DFT results

tetragonal Mg₄Te₃I₂ (space group I4̄m2); r2SCAN+rVV10; density 3.78 g/cm³; energy above competing phases 28 meV/atom; cohesive energy 3.03 eV/atom
monoclinic LiAg₃Si₂O₆ (space group Pc); r2SCAN+rVV10; net magnetic moment 0.00 μB per atom
cubic Mn₃Al (space group Pm3̄m); r²SCAN; shear modulus 59 GPa; Young's modulus 140 GPa
cubic In₈SbAs₇ (space group F4̄3m); Meep, on r2SCAN+rVV10; wire-grid extinction ratio at 365 nm 23.9 dB; wire-grid transmittance at 365 nm 68 %
orthorhombic tin monophosphide (space group Pnnm); r2SCAN+rVV10; formation energy 0.03 eV per atom
monoclinic Ag₇NbS₆ (space group Pc); HSE (remark: without LO-TO splitting); highest zone-center phonon frequency 434 cm⁻¹
tetragonal mercury indium sulfide (space group I4̄); r2SCAN+rVV10; bulk modulus 35 GPa
tetragonal MoO(SO₄) (space group P4/n); r2SCAN+U; bulk modulus 89 GPa
monoclinic AgMnSe₂ (space group Cm); r²SCAN; formation energy -0.50 eV per atom
rhombohedral LiSc₂Ni₂CuSn₂ (space group R3m), (101̄1) surface, ISPIN = 1; r²SCAN; surface energy 1.27 J/m²
rhombohedral Ba₄GaSb₃O₁₂ (space group R3̄m); r2SCAN+rVV10; formation energy -2.39 eV per atom
211 MAX phase Zr₂AlC; r²SCAN; resistivity at 300 K of a square wire 8 nm wide in r2SCAN, with any correction for spin-orbit coupling 28.3 μΩ cm; Drude lifetime of the electrons at 300 K in r2SCAN, with any correction for spin-orbit coupling 13.7 fs; phonon-limited resistivity at 77 K by Ziman's formula in r2SCAN, with any correction for spin-orbit coupling 3.43 μΩ cm; plasma energy in r2SCAN, with any correction for spin-orbit coupling 3.90 eV; rise of the phonon-limited resistivity with temperature at 300 K in r2SCAN, with any correction for spin-orbit coupling 0.382 % per K; ratio of the highest to the lowest resistivity by direction 4.60
cubic Ti₆Ni₁₇Si₇ (space group Fm3̄m); r²SCAN; bulk modulus 217 GPa
monoclinic TiNb₂ (space group P2₁/m), (201) surface; r2SCAN+rVV10; surface energy 2.37 J/m²
rhombohedral molybdenum tetraboride (space group R3̄m), (101̄1) surface; r2SCAN+rVV10; work function 5.66 eV
rhombohedral LiSiS (space group R3̄m); r2SCAN+D4; formation energy -0.92 eV per atom
tetragonal Y₂SnTe₄ (space group P4/mmm); r2SCAN+rVV10; net magnetic moment 0.00 μB per atom
tetragonal HgAs₄ (space group P4₁2₁2); HSE; calculated band gap 0.36 eV
Sn2As3 (space group R-3m); r²SCAN; spin polarisation of the current, negative for the minority spin 0.00 %; lowest plasma frequency of any direction 7.19 eV; highest plasma frequency of any direction 8.06 eV; resistivity times mean free path 9.8 10⁻¹⁶ Ω m²; resistivity times mean free path, along the best axis 8.8 10⁻¹⁶ Ω m²; resistivity times mean free path, along the worst axis 10.4 10⁻¹⁶ Ω m²
MgAl2SiP4 (space group Pmn21); r²SCAN; density 2.30 g/cm³; cohesive energy 4.02 eV/atom
GaAlSb2 (space group P3m1); Boltzmann equation in r2SCAN+rVV10; ratio of the best direction's lattice thermal conductivity to the worst's at 300 K by the Boltzmann equation in r2SCAN 1.37; lattice thermal conductivity in its worst direction at 300 K by the Boltzmann equation in r2SCAN 21.75 W/(m K); mean width of the phonons, as a share of their frequency, at 300 K by the Boltzmann equation in r2SCAN 0.36 %; mean lattice thermal conductivity in r2SCAN with dispersion forces at 300 K 27.2 W/(m K)
hexagonal Sc₂Be₃Zn (space group P6₃/mmc); r²SCAN; density 3.66 g/cm³; energy above competing phases 104 meV/atom; cohesive energy 3.65 eV/atom; states at Fermi level 0.57 per eV per atom
BaGeAs2 (space group I-42d), (110) surface; r²SCAN; surface energy 0.43 J/m²
trigonal ZnHf₄Se₈ (space group P3m1); r2SCAN, with independent particles; film's extinction coefficient k at 193 nm 1.94; film's refractive index n at 193 nm 2.26; thickness for an optical density of 3 at 193 nm 54 nm
triclinic (BF₃)(SOClF)(CF₄)₂ (space group P1); r2SCAN+D4; formation energy -2.03 eV per atom
monoclinic MgZn₃Sb₄ (space group Pc); r2SCAN+rVV10; formation energy -0.12 eV per atom
PbZrO3 (space group Pbam); r2SCANh; calculated least direct gap 3.93 eV; calculated band gap with spin-orbit coupling 3.63 eV; density 8.04 g/cm³ [measured: density = 8.3 g/cm³]
orthorhombic Ba₇Cd₂Zn₄Hf₄O₂₁ (space group Cmmm); r²SCAN; electronic permittivity by r2SCAN 4.22
cubic Lu₃Au₃Sb₄ (space group I4̄3d), temperature: 600, bands: hse06, carriers: holes, doping: 19; strained cells' stresses (r2SCAN+rVV10); longitudinal modulus, as AMSET was given it 154 GPa
triclinic RuAs₄ (space group P1̄); r2SCAN+rVV10; bulk modulus 122 GPa
monoclinic ZnPdO₃ (space group C2/m), (101̄) surface; r2SCAN+rVV10 (remark: may be polar); surface energy 1.12 J/m²
rhombohedral GaAl₃O₆ (space group R3); r²SCAN; bulk modulus 251 GPa